Computed values

Calculations on a nitrogen–lithium defect pair (N_O–Li_i) in m-hafnium(IV) oxide (charge +1, spin 1/2, on the O site with 3 Hf at a mean 2.08 Å, about C1 symmetry, nucleus: Hf with 6 O at 2.03 to 2.25 Å and 1 N at 2.22 Å, 2.22 Å from the atom with the most spin) with r2SCAN on HSE06 geometries (remark: this charge is never the stable one; the isotropic part lacks core polarization) yield a ¹⁷⁷Hf isotropic hyperfine parameter a_iso of -12.7 MHz and a dipolar ¹⁷⁷Hf hyperfine coupling constant T (A∥ = a_iso + 2T) of 0.72 MHz.